## Li5AuN2 in P6/mmm
HSE06 results
computed band gap Eg: 1.0 eV

## Ir4PtBe7 in P4/mmm
PBE, from the Fermi surface results
mean intraband plasma frequency: 6.28 eV

## HoScB4 in Pbam
r²SCAN results
r2SCAN plasma frequency: 2.71 eV
ρ(300 K) for 8 nm × 8 nm wire from r2SCAN: 39.4 micro-ohm cm
phonon-limited resistivity at 77 K from the Ziman formula (r2SCAN): 4.76 micro-ohm cm
phonon-limited TCR at 300 K: 0.467 % per K
r2SCAN Drude scattering time τ at 300 K: 11.8 fs
ρ_max/ρ_min over crystal directions in r2SCAN: 4.81

## zinc-blende BeO, temperature: 300, bands: hse06, carriers: holes, doping: 19
derived from HSE06 and from r2SCAN's bands fitted to HSE06's (with spin-orbit coupling) results
computed band-gap energy (incl. SOC): 8.67 eV
measured: BeO (P63mc): band gap = 10.6 eV

## YB2C in Pmma
PBEsol, Reuss's bound at 300 K results
PBEsol Reuss bulk modulus KR at 300 K: 157 GPa

## Li2Mg2S3 in R-3m
a learned potential, on a structure that the potential relaxed and DFT didn't results
MLIP-relaxed volume (no DFT relaxation): 16.16 Å³/atom
ΔEf with both energy and relaxation from an ML potential instead of DFT: -1.639 eV/atom
MLIP energy above competing phases (MLIP-relaxed structure, no DFT relaxation): 22 meV per atom

## MoTeO6 in Pc
r²SCAN results
mean atomic volume: 12 Å³/atom

## Hf2NCl2 in R-3m
r2SCAN+rVV10 results
maximum magnetic moment on an individual atom: 0.12 Bohr magnetons
spontaneous magnetization: 0.13 T
abs((N_↑ − N_↓)/(N_↑ + N_↓)) at EF: 24 %

## LiZnNb3O9 in Cc
r²SCAN results
computed band gap Eg: 3.2 eV

## NaLuCdTe3 in Cmcm
r2SCAN+rVV10 results
computed direct band gap: 1.83 eV

## KGa2I3Br4 in P1
r2SCAN+rVV10 results
mean atomic volume: 36 Å³/atom

## Ba5Zr2O9 in P2/c
HSE06 results
computed direct band gap: 4.60 eV

## 2H-MoS2 in P6_3/mmc
r²SCAN results
high-frequency dielectric constant: 11.72
measured: electronic permittivity = 6.25 (2H, along c, infrared reflectivity)

## Cs2AgYCl6 in Fm-3m
r2SCAN+rVV10 results
ΔHf: -2.2 eV/atom

## KLaS2 in Fd-3m
a learned potential, quasi-harmonic to first order, on a structure that the potential relaxed and DFT didn't results
orientationally averaged coefficient of linear thermal expansion α at 300 K from a machine-learned interatomic potential: 13.1 ppm/K
mean αL (ML potential, 300–1000 K): 13.7 ppm/K
average Grüneisen parameter at 300 K from a machine-learning potential: 1.32
thermal pressure coefficient at 300 K from a machine-learning potential: 1.83 MPa/K
lattice thermal expansion coefficient (1/a)(da/dT) at 300 K with an ML potential: 13.1 ppm/K
linear thermal expansion coefficient along the b axis at 300 K from a machine-learned potential: 13.1 ppm/K

## AgHg2AsBr2 in P21
r²SCAN results
effective hole mass mh* along the direction of largest mass: 14.36 m₀
separation ΔE between the top valence band and the next lower band at the hole band edge: 0.08 eV
smallest splitting between the lowest and next conduction bands near the conduction band minimum: 1.35 eV
minimum energy spacing between the highest and second-highest valence bands near the band edge: 0.00 eV
energy of the lowest opposite-spin conduction state above the conduction band minimum: 0.00 eV
absolute VBM offset between spin channels: 0.00 eV